Computed values

With PBE0-D3(BJ)/SMD//B3LYP-D4 with 12 explicit outer waters, we obtain for the formation of [Al(C₂H₆O₇P₂)(H₂O)₅]⁺ and H₂O from [Al(H₂O)₆]³⁺ and C₂H₆O₇P₂²⁻ in aqueous solution (ligand, in any protonation state: 1-hydroxyethane-1,1-diphosphonate) (remark: the same calculation in ωB97M-V/SMD missed its lab check; the method's mean absolute error on like measurements is 2.2 log units) a log10 of the binding constant at 25 °C of 8.9.
Calculations on HCl adsorbate on Si(110) with a complete Si–H termination layer (coverage 0.80 × 10¹⁴ cm⁻², molecular state) with RPA+rSE@PBEsol//r²SCAN+rVV10 (remark: not checked against measurements) yield an adsorption energy (negative if bound) of -0.12 eV.
Calculations on the surface step Rh(CH₂CHCH₂)₂* + O* → Rh(CH₂CHCH₂)(CH₂CHCH)* + OH* on the (211) face of rhodium with optB88-vdW//rev-vdW-DF2 (remark: this method puts whole depositions too far uphill) yield a reaction energy (each species adsorbed separately) of -0.25 eV.
Calculations on a Ga atom (bonded to 6 O at 1.91 to 2.33 Å) in a-InGaZnO (In:Ga:Zn = 1:4:1) (quenched, defect-free, sample ID 1) with r²SCAN with semicore states (remark: such values missed their lab check; a learned potential made the glass) yield a quadrupole coupling C_Q of ⁷¹Ga of -14.3 MHz.
Calculations on an O atom (bonded to 1 In, 1 Ga and 1 Zn; 3.20 Å from the defect) at an O vacancy holding one H (charge +1; as H on metal; the missing O was bonded to 1 Ga and 3 Zn; nearest metals Ga at 1.7 Å, Zn at 2.0 Å, Zn at 2.3 Å, Zn at 2.6 Å and Ga at 3.8 Å) in InGaZnO₄ (amorphous, low density, 4.75 g/cm³) with HSE06 on r²SCAN geometries (remark: such values missed their lab check; a learned potential made the glass) yield a quadrupole coupling C_Q of ¹⁷O of 4.39 MHz.
Calculations on the etch step *WCl + *Cl → WCl2(g) (the W is an adatom, and takes Cl from the terrace) on W(110) with 3.5 Cl/nm² on the terrace (periodic surface cell, 1.13 nm² in area) with r²SCAN+rVV10 (remark: the open-shell product is less sure) yield a zero-point correction to the reaction energy (to the separated products) of -0.04 eV.
Calculations on the reaction SiCl2(g) + Cl* → SiCl3* (insertion in a surface bond) at a surface Si atom on Cl-passivated Si(001)-(2×1) with one Ge atom immediately below the reaction site (slab model with a 2.36 nm² lateral cell) with RPBE//r²SCAN+rVV10 (remark: not checked against measurements) yield an adsorption energy before reaction (negative if bound) of 0.15 eV and a reaction energy (from the separated reactants to the product) of -0.31 eV.
Calculations on a Mo atom (bonded to 2 O and 2 Cl, and to N of the surface) of intact adsorbed MoO2Cl2 on AlN(0001) surface with 3/4 of the topmost Al atoms terminated by NH₂ and the remaining 1/4 by NH₃ (at a coverage of 1.00/nm²) with r²SCAN+rVV10 (remark: the slab has an unscreened polarization field) yield a bond length Mo-O of 1.69 Å, a shortest bond length Mo-Cl of 2.29 Å, a longest bond length Mo-Cl of 2.35 Å, a bond length Mo-N (to the surface) of 2.39 Å and a height above the adsorbate-free surface's top heavy atom of 2.5 Å.
Calculations on Mo(NO) adsorbed on Mo(110) with optB88-vdW//rev-vdW-DF2 (remark: the same calculation in rev-vdW-DF2 missed its lab check; a ligand is bound by another atom than usual; some starts fell apart, so it may be short-lived) yield a formation energy (against Mo(s), NH3(g), H2O(g) and H2(g)) of 1.34 eV.
With r²SCAN + SOC, we obtain for hexagonal zirconium monophosphide [P6₃/mmc] (r2SCAN-relaxed structure) a ballistic conductance per area (across the (0001) plane) of 0.226 ×10¹⁵ S/m², a ballistic conductance per area (across the (10-10) plane) of 0.314 ×10¹⁵ S/m², a ballistic conductance per area (across the (11-20) plane) of 0.323 ×10¹⁵ S/m² and a ballistic conductance per area (across the (10-11) plane) of 0.310 ×10¹⁵ S/m².
Calculations on the band of the antisymmetric N-C stretch of CH3 bonded to N (mixed with the skeletal bend at Si bonded to C and three N; 2 modes per cell) at the reacting site after the step N-H* + SiMe2(NMe2)2 → N-SiMe(NMe2)2* + CH4 on β-Si₃N₄(0001) covered with NH₂ (6.0 nm⁻²) and NH (6.0 nm⁻²) (computational cell 1.5 nm² in area) with PBEsol (remark: not checked against measurements; the product may have lower forms) yield an infrared intensity (per cell, field normal to the surface) of 7.6 km/mol.
With transition-state theory on optB88-vdW//r²SCAN+rVV10, we obtain for the reaction O-H* + HfCl4 → O-HfCl3* + HCl at a full inhibitor layer of acetylacetone (enol) (bound by Hacac + OH* → C5H7O2* + H2O; 2.8 per nm²) on wurtzite CoO(0001) with 5.7 bridging OH per nm² (a model of native cobalt oxide) (at a gas pressure of 10 Pa, in a 1.40 nm² simulation cell) (remark: not checked against measurements; from a constrained structure, not a true saddle; the products lie above the transition state; this method nearly closes the oxide's gap; with estimated vibrations) a Arrhenius activation energy of the reaction from the adsorbed state (250 °C) of 0.67 eV, a log10 of the rate constant of the reaction from the adsorbed state in s⁻¹ (250 °C) of 6.6 and a log10 of the reaction probability per collision (250 °C) of 0.0.
With HSE06 + Boltzmann transport with a constant mean free path, we obtain for PbRh [P6/mmm] (r2SCAN-relaxed structure) (remark: the same calculation in r2SCAN missed its lab check; so anisotropic that a polycrystal's value can lie far from the mean) an apparent carrier density from the size of the mean Hall coefficient at 295 K of 0.895 ×10²² cm⁻³.
Calculations on adsorbed N atom on NH-precovered Ru(0001), NH precoverage 9.8 × 10¹⁴ cm⁻² (slab area 1.02 × 10⁻¹⁴ cm² per cell) with rev-vdW-DF2 yield a net Bader charge on the adsorbate of -0.82 e, a work function change on adsorption of 0.14 eV and a highest harmonic wavenumber of the adsorbate of 567 cm-1.
Calculations on an O atom (bonded to 1 Ga and 2 Zn; 3.38 Å from the defect) at an O vacancy holding one H (charge -1; as H on metal; the missing O was bonded to 2 Ga and 1 Zn; nearest metals Ga at 1.9 Å, Zn at 1.9 Å, Ga at 2.4 Å, Zn at 3.2 Å and Ga at 3.3 Å) in amorphous Ga-Zn oxide (Ga:Zn = 1:1) with LAK on r²SCAN geometries (remark: such values missed their lab check; a learned potential made the glass; metals trap two of the electrons, and in HSE06 such forms are almost never as stable as charge +1) yield a quadrupole coupling C_Q of ¹⁷O of 5.33 MHz.
With PBEsol, we obtain for the step edge parallel to [11̄0] between (110) terraces of Cu (copper) [Fm3̄m] (no reconstruction, monolayer-high, from the (7 7 1̄) vicinal surface with 12.5 Å wide terraces) a lowering of the step energy by relaxation (per period) of 1 meV, a number of missing neighbours per period (within 3.03 Å, beyond the terraces') of 0.0, a step period of 2.52 Å and a step height of 1.26 Å.